First-principles data

Cu2 In1 Y2 (P4/mbm)
functional: r²SCAN, from the Fermi surface
⟨ω_p⟩: 3.92 eV

Y2Pt2Ge3As (Immm)
functional: r²SCAN, from the Fermi surface
⟨ω_p⟩: 2.94 eV

In1 Lu1 Mg1 (P6̄2m)
functional: r²SCAN, from the Fermi surface
⟨ω_p⟩: 2.30 eV

Hf1 Nb1 Sb1 (Pnma)
functional: r²SCAN, from the Fermi surface
⟨ω_p⟩: 3.13 eV

Cs1 Cu4 P2 (R3̄m)
functional: r²SCAN, from the Fermi surface
⟨ω_p⟩: 3.88 eV

Ag2 Mg1 Sb1 (Cmcm)
functional: PBEsol, from the Fermi surface
⟨ω_p⟩: 4.13 eV

ordered Ta₁.₅Nb₁.₅Te₄ (P6̄)
functional: r²SCAN+rVV10, from the Fermi surface
⟨ω_p⟩: 1.78 eV

Ca2PdH4 (I4/mmm)
functional: r²SCAN+rVV10, from the Fermi surface
⟨ω_p⟩: 4.53 eV

V7Pt (Pm-3)
functional: r²SCAN, from the Fermi surface
⟨ω_p⟩: 3.80 eV

AlB2-type ScB₂
functional: r²SCAN, from the Fermi surface
⟨ω_p⟩: 5.57 eV

B2 Re1 Sc1 (Pnma)
functional: r²SCAN, from the Fermi surface
⟨ω_p⟩: 1.31 eV

Be1 Ni1 Ta4 (P4/mcc)
functional: r²SCAN, from the Fermi surface
⟨ω_p⟩: 3.09 eV

As2 La1 Ni2 (I4/mmm)
functional: r²SCAN, from the Fermi surface
⟨ω_p⟩: 4.25 eV

As2 Ba1 Mo2 (Cm)
functional: r²SCAN+rVV10, from the Fermi surface
⟨ω_p⟩: 1.37 eV

K1 S2 Zr1 (P6₃/mmc)
functional: PBE, from the Fermi surface
⟨ω_p⟩: 1.78 eV

Bi1 Nb1 S2 (P6₃/mmc)
functional: r²SCAN, from the Fermi surface
⟨ω_p⟩: 5.11 eV

Au1 Cl3 Cs1 (P4/mbm)
functional: r²SCAN, from the Fermi surface
⟨ω_p⟩: 2.97 eV

Hf2SnTe2 (R-3m)
functional: r²SCAN+rVV10, from the Fermi surface
⟨ω_p⟩: 3.51 eV

Sb2 Si1 V4 (I4/mcm)
functional: r²SCAN+rVV10, from the Fermi surface
⟨ω_p⟩: 1.89 eV

Cs3Tl5 (C2/c)
functional: r²SCAN, from the Fermi surface
⟨ω_p⟩: 1.25 eV

La7Pt3 (P63mc)
functional: r²SCAN, from the Fermi surface
⟨ω_p⟩: 1.74 eV

Nb2PTe2 (P-3m1)
functional: r²SCAN+rVV10, from the Fermi surface
⟨ω_p⟩: 3.51 eV

CsIn3Bi (P4/nmm)
functional: r²SCAN+rVV10, from the Fermi surface
⟨ω_p⟩: 3.15 eV

CsW3O9 (P6/mmm)
functional: r²SCAN+rVV10, from the Fermi surface
⟨ω_p⟩: 3.58 eV

Nb1 O8 Pb2 W2 (Pmmm)
functional: r²SCAN, from the Fermi surface
⟨ω_p⟩: 4.02 eV

B2 Nd1 Rh3 (P6/mmm)
functional: r²SCAN+rVV10, from the Fermi surface
⟨ω_p⟩: 4.92 eV

Mo3 Si3 Ti2 (Fmm2)
functional: r²SCAN+rVV10, from the Fermi surface
⟨ω_p⟩: 2.02 eV

C1 In1 Y3 (Pm3̄m)
functional: r²SCAN, from the Fermi surface
⟨ω_p⟩: 0.72 eV

Nb2 Te1 (P4/mmm)
functional: r²SCAN+D4, from the Fermi surface
⟨ω_p⟩: 3.54 eV

Al1 Ba4 Si3 (Amm2)
functional: r²SCAN, from the Fermi surface
⟨ω_p⟩: 1.53 eV

Bi2 Pd3 S2 (C2/m)
functional: r²SCAN, from the Fermi surface
⟨ω_p⟩: 3.58 eV

Bi1 La1 O2 Y1 (C2/m)
functional: r²SCAN+rVV10, from the Fermi surface
⟨ω_p⟩: 3.20 eV